Crystal & Space group & System & Functional & Remark & Result \\
\hline
NiO2 & P63mc & sheet, 1 layer & optPBE-vdW & - & cleaving energy 0.38 J m-2 \\
CsCl-type CuPd & - & Hf substituting for Cu (Hf$_\text{Cu}$), 6.25% Hf & r²SCAN & doubtful: the average over energy may be far from the value at the Fermi level itself, and can even change the other way & N(E) within ~0.4 eV of E$_F$ 0.423 states/eV per atom \\
Cs2PoI6 & Fm-3m & (111) surface, 20.3 Å film & HSE & - & calculated minimum direct band gap 2.555 eV \\
orthorhombic CaO$_4$Ti$_2$ & No. 63 & Bi substituting for Ca (Bi$_\text{Ca}$), 1 in 6 & HSE & - & substitution energy 6.97 eV \\
Ba2GaBi5 & I4mm & - & GGA-PBEsol & - & N(E) within ~0.4 eV of E$_F$ 0.524 states/eV per atom \\
(110)-oriented cubic LaO$_6$OsRb$_2$ surface & No. 225 & 12.1 Å film & SCAN+rVV10 & - & work function 3.75 eV \\
V2Pd5 & C2/c & (001) surface, 10.4 Å film & PET-OMat-S (machine-learned potential) & - & γ$_{surf}$ 1.84 J m-2 \\
monoclinic AlIn$_2$N$_2$Sb & No. 8 & - & MACE-MPA-0 (machine-learned potential) & doubtful: it relaxed to a cell whose proportions differ from the given one's by over 8% & V/N 18.9 Å³/atom \\
V4AgS8 & I-4m2 & (001) surface, 9.6 Å film & r²SCAN & doubtful: the reference from which the result counts may be unsound & γ$_{surf}$ -0.12 J m-2 \\
ullmannite-type IrSbSe & - & Fe substituting for Ir (Fe$_\text{Ir}$), 1 in 8 & r²SCAN+rVV10 & doubtful: it includes the strain energy of another functional's geometry & substitution energy 1.48 eV \\
Ru3Co5Si8 & R3 & Pt substituting for Co (next to 7 Si), 1 in 10 & BLYP & doubtful: the average over energy may be far from the value at the Fermi level itself, and can even change the other way & N(E) within ~0.4 eV of E$_F$ 0.564 states/eV per atom \\
L21 NdCu₂In & - & - & HSE & - & N(E) within ~0.2 eV of E$_F$ 0.262 states/eV per atom; spin polarization around the Fermi energy -8.75 %; largest single-site spin moment (m$_{max}$) 2.997 Bohr magnetons \\
MgRh$_2$Zn$_2$ & - & film with its surfaces parallel to the (100) planes, about 14 Å thick (on the ordered crystal's own axes), with In for the outermost Zn & vdW-DF3-opt1 & - & N(E) within ~0.2 eV of E$_F$ 0.401 states/eV per atom \\
rhombohedral SSbTi$_2$ & No. 160 & neutral Sb self-interstitial (Sb$_\text{i}$), 52-atom cell & OFR2 & - & N(E) within ~0.4 eV of E$_F$ 0.747 states/eV per atom \\
Ta3NbCo4P4 & Pm & - & r²SCAN & - & N(E) within ~0.4 eV of E$_F$ 0.653 states/eV per atom; energy of mixing ΔE$_{mix}$ (reference states: TaCoP and NbCoP, both in space group Pnma) -1.314 meV/atom \\
monoclinic CdHg$_4$MgS$_6$ & No. 8 & - & PET-MAD-S 1.6 (machine-learned potential) & - & K$_0$ 56 GPa \\
tetragonal Ag$_2$GaS$_4$Sc & No. 82 & neutral Ag self-interstitial (Ag$_\text{i}$), 32-atom cell, from the pure elements & GGA-PBEsol & - & defect formation enthalpy ΔH$_f$ 1.79 eV \\
tetragonal MoTaW$_2$ & No. 99 & - & PET-OMat-S (machine-learned potential) & without LO-TO splitting & highest optical phonon frequency at Γ 241 1/cm \\
Mg4Cu5Zn & P4/mmm & - & r²SCAN & - & N(E) within ~0.4 eV of E$_F$ 0.271 states/eV per atom \\
rhombohedral Ni$_3$Pb$_2$S$_2$ & No. 166 & Zn substituting for Ni (Zn$_\text{Ni}$), 1 in 12 & GGA-PBEsol & doubtful & substitution energy 0.64 eV \\
monoclinic ordered ZnSiAs$_{1.5}$Sb$_{0.5}$ & No. 5 & - & evGW0@r²SCAN & - & calculated width of the largest electronic gap close to E$_F$ 1.201 eV; calculated gap between the highest occupied and lowest unoccupied levels 1.201 eV \\
rhombohedral Se$_3$Te$_4$Y$_8$Zn & No. 166 & neutral Te-site vacancy (V$_\text{Te}$) (site 1 of 2), 32-atom cell, from the pure elements & r²SCAN & - & defect formation enthalpy ΔH$_f$ 4.26 eV \\
triclinic Al$_9$CoMo$_2$ & No. 1 & neutral Al-site vacancy (V$_\text{Al}$) (site 2 of 5), 36-atom cell, from the pure elements & LDA & doubtful: it includes the strain energy of another functional's geometry & defect formation enthalpy ΔH$_f$ 2.02 eV \\
(110)-oriented tetragonal Co$_2$CuHf$_3$ surface & No. 123 & 6.7 Å film & HSE & - & work function 3.97 eV \\
orthorhombic AuHS & No. 39 & 2D sheet, 2 layers & HSE06+D3 & - & calculated band gap 2.96 eV \\
monoclinic O$_{12}$Ru$_2$Y$_5$ & No. 12 & Fe substituting for Ru (Fe$_\text{Ru}$), 1 in 4 & r²SCAN & doubtful: two programs disagree under PBEsol & M$_{tot}$ per cell 12 Bohr magnetons; largest single-site spin moment (m$_{max}$) 3.265 Bohr magnetons \\
tetragonal GeO$_8$Zr$_3$ & No. 121 & Na substituting for Zr (Na$_\text{Zr}$) (8-fold site), 1 in 6 & LDA & - & M$_{tot}$ per cell 2.997 Bohr magnetons; largest single-site spin moment (m$_{max}$) 0.450 Bohr magnetons \\
Zr₃Hf₂TiGe₂P & Amm2 & - & LDA & - & N(E) within ~0.4 eV of E$_F$ 0.461 states/eV per atom \\
B2 RuTi & - & Mo substituting for Ti (Mo$_\text{Ti}$), 1 in 16 & optPBE-vdW & doubtful: it includes the strain energy of another functional's geometry & substitution energy 2.03 eV \\
monoclinic ordered CaAl$_{0.75}$Ga$_{0.25}$AsO & No. 8 & - & HISS & - & harmonic mean of the directional hole effective masses 0.292 m_e \\
Cu2Al3 & P-3m1 & Mg substituting for Al (11-fold site), 1 in 18 & TASK & - & N(E) within ~0.4 eV of E$_F$ 0.213 states/eV per atom \\
Ta4NbMo3 & Pmmm & neutral Ta vacancy (next to 6 Mo, 2 Nb and 6 Ta), 32-atom cell, from the pure elements & HSE & doubtful: it includes the strain energy of another functional's geometry & defect formation enthalpy ΔH$_f$ 4.49 eV \\